Simulation summary

Crystal & Case & Theory & Remark & Result \\
\hline
O vacancy in the interface region of SiO$_2$ on relaxed Si$_{0.25}$Ge$_{0.75}$(001) & 2-coordinated site (all Si) in amorphous SiO$_2$, 1.5 Å away from interface 1 & HISS & one site in one model; one charge is only metastable; the same calculation in HSE06 missed its lab check & E$_t$ − E$_v$ (+1/0), Si$_{0.25}$Ge$_{0.75}$ -1.81 eV \\
Hf substituting for one Ti atom at a depth of 3.1 Å in Si/Ti-terminated TiSi(210) & axes b < c < a & rev-vdW-DF2 & this method missed its lab check on pure metals & formation energy of substitutional Hf on the Ti site (referenced to the elemental solids) 0.02 eV; energy of the impurity at this site relative to the same kind of site 5.1 Å deep (negative means more stable here) -0.09 eV \\